DFT results

Within vdW-DF-C09, Tl2LiAgI2Cl2 (Pmm2) is found to have an effective mass of electrons of 0.93 mₑ. ordered CdAs1.75P0.25 (P1) was studied in r²SCAN, where its effective mass of electrons equals 0.22 mₑ. Bi2Ti2O7 (C2/m) was studied in vdW-DF3-opt2, where its effective mass of electrons equals 0.79 mₑ. Na2LiRhH6 (Fm-3m) was studied in MS-B86bl, where its effective mass of electrons equals 0.71 mₑ.